## (100)-oriented ZnLiRbO2 surface in C2/m, no. 12, 14.3 Å thick film
HSE06 results
conduction band minimum below the vacuum level: 0.91 eV

## (11-20)-oriented VMnRbBr6 surface in P312, no. 149, 10.0 Å thick film
vdW-DF-cx results
conduction band minimum below the vacuum level: 5.32 eV

## (11-20)-oriented Ga5N2PAs2 surface in R3m, no. 160, 5.5 Å thick film
PBEsol results
remark: doubtful: the cell's symmetry or starting geometry may have kept it from a lower structure
conduction band minimum below the vacuum level: 4.56 eV

## (10-11)-oriented Bi6Ca8Sr surface in R-3, no. 148, 14.8 Å thick film
HISS+SOC results
conduction band minimum below the vacuum level: 2.70 eV

## ordered W0.2Mo0.8S2 in Cm, no. 8, two-dimensional structure, layer number N = 1
optB88-vdW results
conduction band minimum below the vacuum level: 4.30 eV

## CuV2F12, O substituting for F (site 6 of 6) in a sheet, 2.08% O
r²SCAN results
remark: doubtful
conduction band minimum below the vacuum level: 7.97 eV

## (010)-oriented double perovskite NiMnSc2O6 surface, 5.3 Å thick film
r²SCAN results
remark: not the ground state
conduction band minimum below the vacuum level: 4.40 eV

## (001)-oriented CuAuSeS3 surface in P21/m, no. 11, 7.6 Å thick film
PBEsol results
conduction band minimum below the vacuum level: 4.45 eV

## Sn2CdO2Br2, two-dimensional structure
LDA results
conduction band minimum below the vacuum level: 3.72 eV

## (100)-oriented SnRuLi2O6 surface in Pnn2, no. 34, 9.8 Å thick film
HSE06 results
conduction band minimum below the vacuum level: 5.83 eV

## MgGeF4 in P1, no. 1, two-dimensional structure, layer number N = 1
r2SCAN+rVV10 results
conduction band minimum below the vacuum level: 1.45 eV

## SnZrS3Se in Cm, no. 8, two-dimensional structure, 2-layer
r2SCAN+D3(BJ) results
remark: doubtful
conduction band minimum below the vacuum level: 6.16 eV